First-principles data

According to one-shot HSE06 on r2SCAN+rVV10 orbitals and geometries, a free-standing (110) slab of monoclinic (P21/c) Hf₀.₅Zr₀.₅O₂ with 10 cation layers (alternating Hf and Zr planes, bare surfaces) (remark: not checked against measurements; the k-mesh can miss a band edge) has an electron affinity (from the bulk band edge, face with the higher vacuum level) of 1.41 eV and an electron affinity (from the bulk band edge, face with the lower vacuum level) of 1.34 eV.